{"formula": "CrCuAl", "sg": "P4/nmm", "xc": "MS-PBEl", "remark": "doubtful: it includes the strain energy of another functional's geometry", "E_f [eV per atom]": -0.14}
{"formula": "PuCl3", "sg": "P63/m", "case": "(0001) surface, 8.3 Å film", "xc": "LDA+U+SOC", "electron affinity (EA) [eV]": 4.05}
{"formula": "Sr2AuAg3Al4", "sg": "P-4m2", "case": "neutral helium interstitial (He_i), 30-atom cell, from the pure elements", "xc": "r²SCAN+SOC", "remark": "doubtful: it includes the strain energy of another functional's geometry", "defect formation enthalpy ΔH_f [eV]": 1.44}
{"formula": "SrPd2Ga5", "sg": "Immm", "case": "barium dopant on a strontium site (Ba_Sr), 1 in 4", "xc": "PBEsol", "substitution energy E_sub [eV]": -0.04}
{"formula": "MoRu2Ni2(1 1 0)", "sg": "I4mm", "case": "5.5 Å film", "xc": "r2SCAN", "specific surface energy [J/m^2]": 2.73}
{"formula": "L12 FePt3", "sg": "Pm-3m", "case": "Rh substituting for Pt, 1 in 24", "xc": "PBEsol", "remark": "not the ground state", "lattice parameter a [Å]": 3.853, "average distance from the dopant site to its 12 nearest neighbors [Å]": 2.707, "per-atom volume change ΔV/V_0 [%]": -0.357}
{"formula": "wadsleyite-type zinc silicate", "experimental value": "Zn2SiO4 (willemite, R-3): formation enthalpy -2.434 eV/atom (298 K)", "xc": "SCAN+rVV10", "remark": "doubtful: it includes the strain energy of another functional's geometry", "E_f [eV per atom]": -2.25}
{"formula": "ZnSe2", "sg": "Fm-3m", "xc": "mBEEF", "atomic volume [Å^3/atom]": 21.1}
{"formula": "SrCa3Ge2(1 1 0)", "sg": "Pmc21", "case": "8.5 Å film", "xc": "r2SCAN", "specific surface energy [J/m^2]": 0.78}
{"formula": "Ir2In3(0001)", "sg": "P-3m1", "case": "5.5 Å film", "xc": "r²SCAN+SOC", "remark": "doubtful", "average DOS within approximately ±0.2 eV of the Fermi level [states/eV per atom]": 0.807}
{"formula": "Zr5Ru", "sg": "P4/mmm", "case": "neutral vacant ruthenium site (Va_Ru), 24-atom cell, Zr-rich", "xc": "vdW-DF-cx", "remark": "doubtful: it includes the strain energy of another functional's geometry", "defect formation enthalpy ΔH_f [eV]": 0.96}
{"formula": "WMo4Se10", "sg": "Cm", "case": "two-dimensional structure, 2 layers", "experimental value": "bulk Mo0.8W0.2Se2 (alloy, P63/mmc): smallest direct gap 1.55 eV (single crystal, 300 K, A exciton transition energy, exciton binding not added, piezoreflectance)", "xc": "HSEsol", "computed energy gap [eV]": 1.69}
{"formula": "LaAu2In2", "sg": "I4/mmm", "xc": "MACE-MPA-0 (machine-learned potential)", "min. optical phonon freq. at Γ (imag. as negative) [1/cm]": 36.09}
{"formula": "Cs2SeTe2", "sg": "Cmc21", "xc": "MACE-MPA-0 (machine-learned potential)", "remark": "doubtful: it relaxed to a cell whose proportions differ from the given one's by over 8%", "Debye temperature Θ_D from the average sound velocity [K]": 94.76}
{"formula": "γ-molybdenum monocarbide", "sg": "P-6m2", "case": "cobalt dopant on a molybdenum site (Co_Mo), 1 in 18", "xc": "PBEsol", "substitution energy E_sub [eV]": 2.40}
{"formula": "Cu4CrFeSn2S8", "sg": "I-4m2", "xc": "PBEsol", "magnetic moment [μB per atom]": 0.46}
{"formula": "Zn2Sn2P3Sb", "sg": "C2", "xc": "SOGGA11", "computed widest DOS gap near the Fermi level E_F [eV]": 0.222, "computed E_LUMO − E_HOMO [eV]": 0.222}
{"formula": "K2GeSe3", "sg": "P-1", "case": "phosphorus dopant on a selenium site (P_Se) (site 1 of 3), 1 in 18", "xc": "HSE06", "lattice parameter a [Å]": 6.908, "unit-cell parameter b [Å]": 7.541, "unit-cell parameter c [Å]": 8.741, "mean shortest interatomic distance from the doping site [Å]": 2.240, "per-atom volume change ΔV/V_0 [%]": -0.207}
{"formula": "NbIr3", "sg": "Pm-3m", "case": "Zn substituting for Nb, 1 in 8", "xc": "LDA (VWN)", "average DOS within approximately ±0.4 eV of the Fermi level [states/eV per atom]": 0.555}
{"formula": "Mg2ZrRh(1 0 0)", "sg": "I4/mmm", "case": "6.4 Å film", "xc": "HISS", "work function φ [eV]": 3.70}
{"formula": "MgHg4Te5", "sg": "R3m", "case": "(010) surface, 4.6 Å film", "xc": "HISS", "computed minimum vertical band gap [eV]": 2.431}
{"formula": "SrGeN2", "sg": "I-42d", "xc": "LDA", "remark": "doubtful: it includes the strain energy of another functional's geometry", "E_f [eV per atom]": -0.91}
{"formula": "Al2V2O7(0 0 1)", "sg": "C2/c", "case": "14.5 Å film", "xc": "LDA+U", "highest spin moment of any atom [μ_B]": 1.076}
{"formula": "Sb8Te3", "sg": "C2/m", "xc": "OFR2", "average DOS within approximately ±0.4 eV of the Fermi level [states/eV per atom]": 0.187}